Calculated properties

Crystal & Space group & Theory & E$_f$ [eV/atom] \\
\hline
aragonite-type LaBO$_3$ & - & GGA-PBE & -3.1 \\
AgLiCl$_4$ & C2/m & r²SCAN & -0.9 \\
AlZnSbTe & Pmn2$_1$ & r2SCAN+rVV10 & -0.4 \\
PdCoRb$_2$F$_6$ & Fm$\bar{3}$m & r2SCAN+U & -2.4 \\
ScTiBe2Si2 & P-3m1 & r²SCAN & -0.6 \\
ThAsS & P4/nmm & r²SCAN & -1.8 \\
LiZnHB2O5 & P1 & HSE06 & -2.1 \\
MoNa$_3$O$_3$F$_3$ & R3 & r²SCAN & -2.6 \\
Fe$_2$BaSe$_4$ & I$\bar{4}$ & r2SCAN+rVV10 & -0.9 \\
TlInAl2Te4 & I422 & r2SCAN+rVV10 & -0.5 \\
NbIBr$_3$ & Immm & r2SCAN+rVV10 & -0.9 \\
ordered Fr$_2$PdBr$_{2.5}$Cl$_{1.5}$ & Pmm2 & r2SCAN+rVV10 & -1.4 \\
Ca2SiSe4 & Fddd & HSEsol & -1.5 \\
ZrGeTe & P4/nmm & r2SCAN+rVV10 & -0.9 \\
InLu$_3$O & Pm$\bar{3}$m & GGA-PBE & -1.3 \\
C15 NpFe2 & Fd-3m & r²SCAN & 0.0 \\